DFT results

Ca4CdO5 [C2/m] | r2SCAN meta-GGA | bulk modulus 122 GPa
ordered MgSn0.5Si0.5N2(1 0 2) surface [I-42m, No. 121] | r2SCAN meta-GGA | ionization energy 5.09 eV
Sc2TeSe2 [Immm, No. 71] | HSE06, with r²SCAN's spin-orbit correction | theoretical band gap in the cell 1.29 eV
TiMnPt2 [P4/mmm] | r2SCAN meta-GGA | volume 15.1 Å³/atom